Simulation summary

## CaV2O5 (P2_1/m)
DSH results
calculated widest gap near the Fermi level: 5.251 eV
calculated gap between filled and empty levels: 5.251 eV
largest spin moment on one atom: 0.814 μB

## ordered AlP0.8Sb0.2 (Cm)
HSE06 hybrid DFT results
calculated widest gap near the Fermi level: 1.260 eV
calculated gap between filled and empty levels: 1.260 eV

## Ga3Al3PAs5 (Pm), neutral aluminum interstitial, 24-site supercell
PBEsol+D3 results
calculated widest gap near the Fermi level: 0.475 eV
calculated gap between filled and empty levels: 0.000 eV

## SnZnSe2 (Pmmn)
PBE0 results
calculated widest gap near the Fermi level: 1.083 eV
calculated gap between filled and empty levels: 1.083 eV

## CdO (cadmium oxide) (Pmmn)
r2SCAN meta-GGA results
calculated widest gap near the Fermi level: 0.304 eV
calculated gap between filled and empty levels: 0.304 eV
experimental value: CdO (Fm-3m): optical gap = 2.5 eV (direct)

## In3Al2PSb4 (R3m), As substituting for Sb (site 2 of 4), 1 in 16
r2SCAN0 results
calculated widest gap near the Fermi level: 1.174 eV
calculated gap between filled and empty levels: 1.174 eV

## PtPdS4 (P2_1/c)
r2SCAN+rVV10 results
calculated widest gap near the Fermi level: 0.515 eV
calculated gap between filled and empty levels: 0.515 eV

## sinoite (disilicon dinitride oxide), tin atom occupying a silicon lattice site, 1/16 substitution
HSE06 hybrid DFT results
calculated widest gap near the Fermi level: 5.619 eV
calculated gap between filled and empty levels: 5.619 eV

## CaGeO3 (calcium metagermanate) (R-3), neutral calcium vacancy, 40-site supercell
LAK results
calculated widest gap near the Fermi level: 4.450 eV
calculated gap between filled and empty levels: 0.000 eV

## SrScCuTe3 (Cmcm)
HSE06 hybrid DFT results
calculated widest gap near the Fermi level: 0.957 eV
calculated gap between filled and empty levels: 0.957 eV

## Cs2K2HgAs2 (R-3m), neutral mercury-on-arsenic antisite, 28-site supercell
HLE17 results
remark: doubtful
calculated widest gap near the Fermi level: 0.503 eV

## BeHg3Te4 (P-43m)
r2SCAN meta-GGA results
calculated widest gap near the Fermi level: 0.458 eV
calculated gap between filled and empty levels: 0.458 eV

## YWN3 (Pm), silicon atom occupying a nitrogen lattice site (site 2 of 3), 1/21 substitution
HSE06 hybrid DFT results
calculated widest gap near the Fermi level: 0.569 eV
calculated gap between filled and empty levels: 0.000 eV

## RaAs2O6 (P-31m), neutral arsenic vacancy, 27-site supercell
HISS results
remark: doubtful
calculated widest gap near the Fermi level: 1.690 eV

## BeLa3LuS7 (P63)
r2SCAN meta-GGA results
calculated widest gap near the Fermi level: 1.790 eV
calculated gap between filled and empty levels: 1.790 eV

## Zn2SnSe4 (I-4), Pb substituting for Sn, 1 in 5
B3LYP results
calculated widest gap near the Fermi level: 1.694 eV
calculated gap between filled and empty levels: 1.694 eV

## CaZrTeO6 (P312), nitrogen atom occupying an oxygen lattice site, 1/18 substitution
DFT (PBEsol) results
remark: doubtful
calculated widest gap near the Fermi level: 1.219 eV

## AgNCO (R-3), chromium atom occupying a silver lattice site, 1/6 substitution
HSE06 hybrid DFT results
calculated widest gap near the Fermi level: 2.144 eV
calculated gap between filled and empty levels: 2.144 eV
net spin moment of the cell: 5 μB
largest spin moment on one atom: 3.739 μB

## CuCoSnS4 (Imma), iron atom occupying a cobalt lattice site, 1/4 substitution
HSE06 hybrid DFT results
calculated widest gap near the Fermi level: 1.223 eV
calculated gap between filled and empty levels: 1.223 eV
net spin moment of the cell: 1 μB
largest spin moment on one atom: 1.269 μB

## LaBSiO5 (P31)
HISS results
calculated widest gap near the Fermi level: 8.129 eV
calculated gap between filled and empty levels: 8.129 eV

## rhombohedral cadmium metastannate, neutral interstitial carbon atom, 40-site supercell
DFT (PBEsol) results
calculated widest gap near the Fermi level: 1.406 eV
calculated gap between filled and empty levels: 0.022 eV
experimental value: undoped CdSnO3 (ilmenite, R-3): band gap = 3.07 eV

## layered lithium niobite, aluminum atom occupying a niobium lattice site, 1/8 substitution
RS-DDH results
remark: doubtful
calculated widest gap near the Fermi level: 0.614 eV

## AgGeTaO5 (C2/c), platinum atom occupying a silver lattice site, 1/4 substitution
AM05 results
calculated widest gap near the Fermi level: 0.670 eV
calculated gap between filled and empty levels: 0.670 eV

## Sr3SiO5 (P4/ncc), Re substituting for Sr (6-fold site), 1 in 12
HSE06 hybrid DFT results
calculated widest gap near the Fermi level: 2.616 eV
calculated gap between filled and empty levels: 2.616 eV
net spin moment of the cell: 5 μB